{"compound": "C3IN", "space_group": "No. 11", "method": "PET-OMAD-S+D3(BJ) (machine-learned potential)", "average volume per atom [Å^3/atom]": 18.7}
{"compound": "NaLuTe2 (sodium lutetium telluride)", "space_group": "No. 166", "method": "PBEsol", "lowest optical phonon frequency at Γ (imaginary shown as negative) [1/cm]": 94.52, "mean high-frequency relative permittivity": 7.823, "directionally averaged long-wavelength refractive index": 2.797, "refractive index difference ne − no": -0.477}
{"compound": "B5N4P", "space_group": "I-4", "method": "PBEsol", "lowest optical phonon frequency at Γ (imaginary shown as negative) [1/cm]": 496.3, "mean high-frequency relative permittivity": 5.840, "mean coefficient of linear thermal expansion at T = 300 K [10⁻⁶/K]": 2.367, "in-plane (⊥ c) coefficient of linear thermal expansion at 300 K [10⁻⁶/K]": 2.368, "c-axis coefficient of thermal expansion (CTE) at 300 K [10⁻⁶/K]": 2.366, "heat-capacity-weighted average of the mode Grüneisen parameters at 300 K": 0.887}
{"compound": "Ga2S2Se", "space_group": "Imm2", "method": "PBEsol", "average volume per atom [Å^3/atom]": 22.1}